First-principles data

| formula | system | functional | remark | result |
|---|---|---|---|---|
| I adsorbed on clean Si(100)-p(2×2) with tilted dimers, 3.4 atoms/nm² | reaction 1/2 I2(g) → I(surface), 1.18 nm² surface cell | HSE06//r2SCAN+rVV10 | r2SCAN+rVV10 missed its lab check on metals | cumulative average reaction energy up to this coverage, starting from zero -1.83 eV; coverage-averaged reaction energy, 1.7 nm⁻² → this coverage -1.81 eV |
| Ge(100)-(2×1), with one H on each dimer atom, after replacing 0.8 H per nm² by Br | reaction H(surface) + 1/2 Br2(g) → Br(surface) + 1/2 H2(g), 1.28 nm² cell | rev-vdW-DF2//r2SCAN+rVV10 | r2SCAN+rVV10 missed its lab check on metals | cumulative average reaction energy up to this coverage, starting from zero -1.37 eV |